{"formula": "melt-quenched amorphous ZnO-In₂O₃-HfO₂-Ga₂O₃ (molar ratio 57.1:16.1:18.6:8.1)", "xc": "r2SCAN+rVV10", "remark": "a learned potential made the glass", "ε_∞": 4.24, "static relative permittivity": 15.5}
{"formula": "amorphous As11Te89", "xc": "r2SCAN+rVV10", "remark": "a learned potential made the glass", "harmonic specific heat at 100 K [kJ/(kg K)]": 0.173, "harmonic specific heat at 150 K [kJ/(kg K)]": 0.189, "harmonic specific heat at 200 K [kJ/(kg K)]": 0.196, "harmonic specific heat at 250 K [kJ/(kg K)]": 0.199, "harmonic specific heat at 300 K [kJ/(kg K)]": 0.200, "harmonic specific heat at 400 K [kJ/(kg K)]": 0.202}
{"formula": "melt-quenched amorphous Hf₁₆.₆₇O₆₆.₆₇Si₁₆.₆₇", "case": "Bi_Hf, ⟨…⟩ over sites", "xc": "hybrid DFT (HSE06)", "remark": "this method failed its lab check; a learned potential made the glass", "charge-state transition level (-/+) referenced to the VBM [eV]": 1.39, "charge-state transition level (-/+) under the CBM [eV]": 4.55}
{"formula": "amorphous Si14As9Te71S6", "xc": "r2SCAN+rVV10", "remark": "a learned potential made the glass; this method failed its lab check; its conductivities tend to be low", "κ_AF(100 K) [W/(m K)]": 0.110, "κ_AF(150 K) [W/(m K)]": 0.113, "κ_AF(200 K) [W/(m K)]": 0.115, "κ_AF(250 K) [W/(m K)]": 0.116, "κ_AF(400 K) [W/(m K)]": 0.116, "κ_AF(500 K) [W/(m K)]": 0.116}